Computed values

baddeleyite-type hafnium(IV) oxide, F-Nb pair (F_O–Nb_Hf), charge +1, spin 1/2, on the O site with 3 Hf at a mean 2.08 Å, about C1 symmetry, nucleus: Hf with 7 O at 2.04 to 2.25 Å, 3.56 Å from the atom with the most spin by PBEsol on HSE06 geometries (remark: hardly checked against measurements for such a metal; the isotropic part lacks core polarization) => Hf-177 isotropic HFCC 8.59 MHz, dipolar ¹⁷⁷Hf hyperfine coupling constant T (A∥ = a_iso + 2T) 0.41 MHz
hafnium(IV) silicate (HfSiO4) (space group I41/amd), La-P pair (La_Hf–P_Si), charge +1, spin 1/2, about C2v symmetry, nucleus: Hf with 8 O at 2.08 to 2.34 Å, 2.15 Å from the atom with the most spin, mean of 2 alike by HSE06 (remark: the isotropic part lacks core polarization) => Hf-177 isotropic HFCC -15.2 MHz, dipolar ¹⁷⁷Hf hyperfine coupling constant T (A∥ = a_iso + 2T) 2.70 MHz
hafnium zirconate (HfZrO4) (space group Pc), F-F pair (F_O–F_O), polar orthorhombic phase, Hf and Zr in alternate (001) planes, charge -1, spin 1/2, on the O site with 1 Hf and 2 Zr at a mean 2.11 Å and the O site with 1 Hf and 2 Zr at a mean 2.11 Å, about C1 symmetry, nucleus: Hf with 7 O at 2.04 to 2.23 Å, 3.5 Å from the atom with the most spin by HSE06 (remark: hardly checked against measurements for such a metal; this charge is never the stable one; the isotropic part lacks core polarization) => Hf-177 isotropic HFCC -10.3 MHz, dipolar ¹⁷⁷Hf hyperfine coupling constant T (A∥ = a_iso + 2T) 2.33 MHz